SrLa2O4 (Cmce), start: r²SCAN, carriers: holes | G₀W₀@r2SCAN, with spin-orbit coupling where it matters, averaged at 300 K, over all directions | average effective mass of holes in one-shot GW: 1.96 m₀